| Formula | System | Functional | Shortest Bi-Mo distance from the solute [Å] | Bader charge of the Bi solute [e] | Voronoi volume of the Bi solute [Å³] |
|---|---|---|---|---|---|
| Bi located at the Σ7 (321)[-111] symmetrical tilt grain boundary in body-centred cubic Mo | preferred segregation site, areal solute density 1/0.93 nm⁻² | r²SCAN | 2.78 | -0.28 | 20.0 |